Computed values

According to GGA-PBEsol, Pb3STeSe (C2/m) has a formation energy of -0.47 eV per atom.
According to GGA-PBEsol, Y3MgPt4Sb4 (P-43m) has a bulk modulus K of 107 GPa.
At the HISS+SOC level, Li5Ag (P-62m) shows a lowest zone-center optical phonon frequency (negative if imaginary) of 109.6 cm^-1.
According to vdW-DF-cx, TiTaSnSe6 (P3m1) (on the lattice of HfTaSnSe6) has a calculated electronic band gap of 0.00 eV.
According to GGA-PBEsol, V2Fe (P-3m1) (at 7.5 GPa) has a lowest zone-center optical phonon frequency (negative if imaginary) of 250.7 cm^-1.
At the GGA-PBEsol level, monoclinic Au<sub>5</sub>Ge (C2/m, monoclinic) shows a Debye temperature from elastic constants of 124.3 K.
According to r2SCAN+D3(BJ)-ATM, Ca8LiPd3 (P422) has a formation energy of -0.37 eV per atom.
At the r2SCAN+D3(BJ)-ATM level, orthorhombic Ca<sub>3</sub>Y<sub>2</sub>LuRh<sub>6</sub> (Cmmm, orthorhombic) shows a formation energy of -0.67 eV per atom.
According to r²SCAN, cubic TiCo<sub>4</sub>Pt (F-43m, cubic) (remark: doubtful) has a net magnetization of 1.07 μB per atom.
According to r²SCAN, cubic Sc<sub>6</sub>Al<sub>2</sub>O (Fm-3m, cubic) has a λ<sub>ep</sub> of 0.574 and a mean free path of electrons at room temperature of 2.407 nm.
According to GGA-PBEsol, rhombohedral Rb<sub>2</sub>BaSnI<sub>6</sub> (R3, rhombohedral) has a bulk modulus K of 14 GPa.
According to HSE, rhombohedral B<sub>3</sub>Al<sub>2</sub>P<sub>4</sub>As (R3m, rhombohedral) (remark: doubtful: it includes the strain energy of another functional's geometry) has a formation energy of -0.23 eV per atom.